With r²SCAN+rVV10, we obtain for a neutral Ni-on-Nb antisite in NbNi5 (No. 216) (supercell of 24 atoms, under niobium-rich conditions) a formation energy of 3.41 eV.
With DFT (PBEsol), we obtain for a neutral Te-on-Se antisite (next to 6 Pb) in Pb3SnSe2Te2 (No. 160) (32-site supercell, all Δμ = 0 relative to the elemental phases) a formation energy of 0.41 eV.
With r2SCAN meta-GGA, we obtain for a neutral Pt-on-Mg antisite in MgPt5Sn (No. 123) (28-site supercell, all Δμ = 0 relative to the elemental phases) a formation energy of 2.63 eV.
With PET-OMAD-S (machine-learned potential), we obtain for a neutral P-on-Mo antisite in VMoP2 (No. 164) (36-site supercell, all Δμ = 0 relative to the elemental phases) a formation energy of 3.07 eV.
With DFT (PBEsol), we obtain for neutral H in an interstitial position in Ta5Ru6Cu (No. 71) (24-site supercell, all Δμ = 0 relative to the elemental phases) a formation energy of 0.34 eV.
With DFT (PBEsol), we obtain for a neutral Ag vacancy (site 5 of 5) in Ag12Zn3Al (No. 123) (32-site supercell, all Δμ = 0 relative to the elemental phases) a formation energy of 0.80 eV.
Calculations on a neutral Zn-on-vanadium antisite in V2Ir3Zn (No. 123) (24-site supercell, all Δμ = 0 relative to the elemental phases) with r2SCAN meta-GGA yield a formation energy of 0.60 eV.
With rev-vdW-DF2, we obtain for a neutral In vacancy in Ba5Pt2In (Fmmm) (32-atom cell, from the pure elements) (remark: doubtful: it includes the strain energy of another functional's geometry) a formation energy of 1.38 eV.
Calculations on a neutral Br vacancy (site 3 of 3) in Sr4BiBr5 (No. 12) (30-site supercell, all Δμ = 0 relative to the elemental phases) with DFT (PBEsol) yield a formation energy of 4.11 eV.
With optB86b-vdW, we obtain for a neutral Sn vacancy in RuRhZnSn (No. 216) (32-site supercell, all Δμ = 0 relative to the elemental phases) (remark: doubtful: it includes the strain energy of another functional's geometry) a formation energy of 4.00 eV.
With r²SCAN+SOC, we obtain for a neutral Zn vacancy in ordered Cd0.5Hg0.25Zn0.25S (No. 1) (32-site supercell, all Δμ = 0 relative to the elemental phases) (remark: doubtful: it includes the strain energy of another functional's geometry) a formation energy of 4.41 eV.
With DFT-LDA, we obtain for a neutral Si vacancy (site 3 of 3) in ZrCoSi3 (No. 65) (50-site supercell, all Δμ = 0 relative to the elemental phases) (remark: doubtful: it includes the strain energy of another functional's geometry) a formation energy of 2.84 eV.